Simulation summary

| formula | space group | theory | result |
|---|---|---|---|
| ZrIrCu4 | F-43m | r²SCAN | EFG tensor eigenvalue Vzz for Zr 0.00 ×10²¹ V/m²; EFG tensor eigenvalue Vzz for Ir 0.00 ×10²¹ V/m²; EFG tensor eigenvalue Vzz for Cu 0.07 ×10²¹ V/m²; η of the EFG at Cu 0.00; Cu quadrupolar coupling magnitude 0.349 MHz; position of the highest-frequency peak in the copper NQR spectrum 0.174 MHz |
| C16H11AgN4O3 | P-1 | r²SCAN+rVV10 | ⟨V_Bader⟩(Ag) 20.9 Å³; ⟨V_Bader⟩(C) 10.8 Å³; ⟨V_Bader⟩(O) 16.1 Å³; ⟨V_Bader⟩(N) 13.3 Å³; ⟨V_Bader⟩(H) 6.1 Å³ |